r2SCAN run on interstitial O in amorphous Ga-Zn oxide (Ga:Zn = 1:2), at a site where it rests at charge 0 as a peroxide ion, with O bonded to Ga at 1.86 Å, Zn at 2.09 Å, and O bonded to Zn at 1.91 Å, Zn at 2.12 Å, Fermi level at the conduction band minimum, against ½O2 (remark: a learned potential made the glass; not checked against measurements, and a related check on crystals missed; a single hole may be bound too weakly; one site in one model; includes a lasting rearrangement of the glass; a lower form of another sort isn't counted) finished: formation energy in charge state -1 = 0.02 eV
r2SCAN+rVV10//rev-vdW-DF2 run on NH2 on Rh(211) precovered with C5HF6O2 (hfac) at 1.7 per nm², 1.78 nm² cell, hfac: hexafluoroacetylacetonate (remark: the same calculation in rev-vdW-DF2 missed its lab check on clean surfaces; the layer has a lower arrangement that the search missed; the search may have missed a lower arrangement of the layer; the slab's lower magnetic state isn't used) finished: reaction energy of formation from gaseous NH3 and gaseous H2 = -1.13 eV